Calculated properties

Compound; System; Method; Remark; Result
aqueous cleavage of the Sb-O bond of Sb(OH)2-OSb(OH)2 (a cluster model of the native oxide of a III-V compound of Sb) by F⁻; with 3 extra explicit water molecules and 1 M etchant, via an associative route; ωB97M-V/C-PCM//B3LYP-D4; "this method missed its lab check; no saddle was found, so a constrained structure stands in for it; in ωB97M-V/SMD it lies below a neighboring minimum, so is no barrier from that side"; relative Gibbs energy of TS4 (Sb-O bond breaking, 25 °C, separated reactants set to zero) 41.6 kJ/mol
cleavage of the Si–O bond by H₃PO₄ in water for the SiF₃-OSi(OH)₃ cluster model of SiO₂; with 3 extra explicit water molecules and 1 M etchant, via an associative route; ωB97M-V/SMD//B3LYP-D4; this method missed its lab check; "TS4 Gibbs energy ΔG referenced to the separate reactants at 25 °C (transfer of hydrogen) 40.2 kJ/mol; G(INT4, adduct) − G(separated reactants) at 25 °C 36.3 kJ/mol; ΔG(TS5, Si-O breaking) at 25 °C relative to separated reactants 40.8 kJ/mol; relative Gibbs energy of the post-reaction complex (25 °C, separated reactants as zero) 16.1 kJ/mol"